Computed values

With HSE06, we obtain for As2Ga2In3P3 (Imm2, orthorhombic) ((001) biaxial strain, ε = +1%) a theoretical smallest direct gap of 1.105 eV, an energy relative to the unstrained cell of 1.595 meV/atom and a mean in-plane stress, positive in tension of 1.030 GPa. With PBEsol, we obtain for CsKNaSb (P-3m1, trigonal) (-4.5% axial strain in the [11-20] direction) a lowest optical phonon at the zone centre (negative if imaginary) of 34.92 cm⁻¹. With r2SCAN, we obtain for Al4AsP3 (I-42m, tetragonal) (-1.2% axial strain in the [001] direction) a lattice constant a of 5.544 Å, a lattice constant c of 10.91 Å, a density of 2.731 g/cm³, a mean distance to the nearest neighbour of 2.377 Å, a shortest distance from P to its first shell of neighbours of 2.365 Å and a longest distance from P to its first shell of neighbours of 2.375 Å. With HSE06, we obtain for In3LaPt (I4mm, tetragonal) ((001) biaxial strain, ε = +1%) a lowest optical phonon at the zone centre (negative if imaginary) of 35.33 cm⁻¹. With PBEsol, we obtain for Ca2GaPd3 (R-3m, rhombohedral) a bulk modulus of 99 GPa. Calculations on HfNYZr2 (P4/mmm, tetragonal) (keeping the ScHfZr2N lattice) with r2SCAN yield a mean distance to the nearest neighbour of 2.447 Å and a mean distance from the Y site to its 12 nearest neighbours of 3.218 Å. With rev-vdW-DF2, we obtain for NiAs-type CuSn ((0001) biaxial strain, ε = +2%) a lowest optical phonon at the zone centre (negative if imaginary) of 100.5 cm⁻¹. Calculations on Ca3O4Sr (Pm-3m, cubic) with r2SCAN yield a highest zone-centre vibration of the computed cell of 405.8 cm⁻¹ and an energy of mixing from SrO and CaO in the Fm-3m structure of 44.59 meV/atom. Calculations on BaMgSe2 (Pmmn) with PET-MAD-S 1.6 (machine-learned potential) yield a volume of 28.9 Å³ per atom. Calculations on BiGeTb (Cmcm, orthorhombic) with SevenNet-l3i5 (machine-learned potential) yield a shear modulus (Hill average) of 23.45 GPa, a Young's modulus (Hill average) of 62.51 GPa, a Poisson's ratio (Hill average) of 0.333, a longitudinal speed of sound in a polycrystal of 3.173 km/s, a transverse speed of sound in a polycrystal of 1.589 km/s and an elastic Debye temperature of 178.6 K. With OFR2, we obtain for GaRhSr (P4/nmm, tetragonal) a volume of 23.2 Å³ per atom. Calculations on Mn3SiV2 (R-3m, rhombohedral) with r2SCAN (remark: doubtful) yield a formation energy of -0.19 eV per atom. Calculations on La3OSc (Pm-3m, cubic) with PET-OMAD-S (machine-learned potential) yield a lowest optical phonon at the zone centre (negative if imaginary) of 55.31 cm⁻¹. Calculations on GeO8SiZn4 (F-43m, cubic) with r2SCAN+D3(BJ)-ATM yield a static dielectric constant of 11.6. Calculations on AlGaN2 (P3m1, trigonal) (SL with (m, n) = (2, 2)) with PET-OMat-S+D3(BJ) (machine-learned potential) yield a mean lattice thermal conductivity at 300 K of 138.4 W/(m K), a lattice thermal conductivity across the c axis at 300 K of 166.7 W/(m K), a lattice thermal conductivity along the c axis at 300 K of 81.84 W/(m K) and a mean lattice thermal conductivity at 300 K with a single isotope of each element of 149.0 W/(m K). Calculations on CdMn2O6Ti (R3, rhombohedral) with PBEsol+U yield a largest spin moment on one atom of 4.555 μB. With SevenNet-l3i5 (machine-learned potential), we obtain for Cd2Hg3Te5 (R3m, rhombohedral) ((0001) biaxial strain, ε = -1%) an energy relative to the unstrained cell of 1.443 meV/atom and a mean in-plane stress, positive in tension of -0.636 GPa. With PET-OMAD-S (machine-learned potential), we obtain for 2H-CSi (+3% shear, axes [1-100] and [0001]) a mean lattice thermal conductivity at 300 K of 469.2 W/(m K), a lattice thermal conductivity across the c axis at 300 K of 499.8 W/(m K), a lattice thermal conductivity along the c axis at 300 K of 408.1 W/(m K) and a mean lattice thermal conductivity at 300 K with a single isotope of each element of 528.6 W/(m K). When CSi (6H, P63mc) is measured, the thermal conductivity is 4.9 W/(cm K), or 490 W/(m K) (single crystal, in the basal plane, 300 K, n-type, N impurity 1e17 per cm3, longitudinal heat flow). When unstrained CSi (4H, P63mc) is measured, the thermal conductivity is 490 W/(m K) (300 K) and the thermal conductivity is 345 W/(m K) (single crystal, along c, 300 K, semi-insulating). With r2SCAN, we obtain for CuLaMg (P-62m, hexagonal) a volume of 24.8 Å³ per atom. Calculations on AgCa3Mg2 (P4/mmm, tetragonal) with HSE06 yield a density of states within about 0.2 eV of the Fermi level of 0.699 states/eV per atom. Calculations on NaTe2Tl (P-4m2, tetragonal) with PET-MAD-S 1.6 (machine-learned potential) yield a volume of 39.6 Å³ per atom. With r2SCAN+rVV10, we obtain for Cd4MgS2Se3 (R3m, rhombohedral) (-3% axial strain in the [0001] direction) an energy relative to the unstrained cell of 4.652 meV/atom and a uniaxial stress, positive in tension of -1.818 GPa. With r2SCAN+SOC, we obtain for AgBPt2 (Cmmm, orthorhombic) a theoretical band gap of 0.00 eV. Calculations on Cd2SSeTe2Zn2 (Fmm2, orthorhombic) with HSE06 yield a density of 5.356 g/cm³, a mean distance to the nearest neighbour of 2.525 Å, a lattice constant a of 8.500 Å, a lattice constant b of 8.637 Å, a lattice constant c of 12.19 Å and a mean distance from Cd to its 4 nearest neighbours of 2.709 Å.